CuAu2AsSe4 (I-42m) by MACE-MPA-0 (machine-learned potential) (remark: without LO-TO splitting) => highest Γ-point phonon frequency 181 cm-1
CaPd2Sn (R-3m) by HSE06 => density of states within about 0.2 eV of the Fermi energy 0.423 states/eV per atom, mean magnitude of the group velocity on the Fermi surface 8.119 10⁵ m/s, polycrystalline shear modulus in the Voigt-Reuss-Hill approximation 30.42 GPa, aggregate Young's modulus Y (VRH) 76.42 GPa, single-crystal elastic constant C11 157.4 GPa, single-crystal elastic constant C12 71.92 GPa